DFT results

wurtzite CdSe (space group P63mc, #186)
functional: rVV10
calculated bandgap energy: 0.48 eV
lab value: band gap 1.7 eV (300 K)